amorphous Ta–Al–Ba–O (20.2 at.% Ta, 8.8 at.% Al, 3.6 at.% Ba and 67.4 at.% O) was studied in DFT-r2SCAN (remark: a learned potential made the glass), where its εs equals 13.6.
amorphous Hf–Zr–Si–O (15 at.% Hf, 11.7 at.% Zr, 6.7 at.% Si and 66.7 at.% O) was studied in DFT-r2SCAN (remark: a learned potential made the glass), where its εs equals 17.6.
Within DFT-r2SCAN, amorphous GeSiAsTe (atomic ratio Ge:Si:As:Te = 17:10:19:54) (remark: a learned potential made the glass) is found to have an εs of 18.9.
amorphous Al–Na–Si–O (18.3 at.% Al, 12.3 at.% Na, 11.9 at.% Si and 57.4 at.% O) was studied in DFT-r2SCAN (remark: a learned potential made the glass), where its εs equals 6.47.
amorphous Si–Al–Te–O (3.4 at.% Si, 2.4 at.% Al, 28 at.% Te and 66.3 at.% O) was studied in DFT-r2SCAN (remark: a learned potential made the glass), where its εs equals 19.3.
Within DFT-r2SCAN, amorphous Si–Al–B–O–N (24.6 at.% Si, 8.2 at.% Al, 4.5 at.% B, 51.4 at.% O and 11.3 at.% N) (remark: a learned potential made the glass) is found to have an εs of 5.11.
amorphous Ca–Si–O–N (22.6 at.% Ca, 22.6 at.% Si, 29.1 at.% O and 25.8 at.% N) was studied in DFT-r2SCAN (remark: a learned potential made the glass), where its εs equals 10.6.
amorphous Y–Zr–O–N (25.1 at.% Y, 12.9 at.% Zr, 58.9 at.% O and 3.1 at.% N) was studied in DFT-r2SCAN (remark: a learned potential made the glass), where its εs equals 21.6.
Within DFT-r2SCAN, amorphous As41S37Se22 (remark: a learned potential made the glass) is found to have an εs of 9.66.
Within DFT-r2SCAN, amorphous Ti–La–W–O (14 at.% Ti, 13 at.% La, 6.3 at.% W and 66.6 at.% O) (remark: a learned potential made the glass) is found to have an εs of 26.2.
Within DFT-r2SCAN, amorphous GeSiTeSe (atomic ratio Ge:Si:Te:Se = 25:27:18:30) (remark: a learned potential made the glass) is found to have an εs of 13.4.
amorphous Si–B–P–O (23.4 at.% Si, 9 at.% B, 2.1 at.% P and 65.5 at.% O) was studied in DFT-r2SCAN (remark: a learned potential made the glass), where its εs equals 3.83.
amorphous Si38Y34Al28 oxide was studied in DFT-r2SCAN (remark: a learned potential made the glass), where its εs equals 9.32.
amorphous Zr42Ti38Al20 oxide was studied in DFT-r2SCAN (remark: a learned potential made the glass), where its εs equals 22.8.
amorphous GeAsSbSe (atomic ratio Ge:As:Sb:Se = 5:14:5:76) was studied in DFT-r2SCAN (remark: a learned potential made the glass), where its εs equals 11.4.
amorphous Al–Ti–O (28.6 at.% Al, 9.5 at.% Ti and 61.9 at.% O) was studied in DFT-r2SCAN (remark: a learned potential made the glass), where its εs equals 13.0.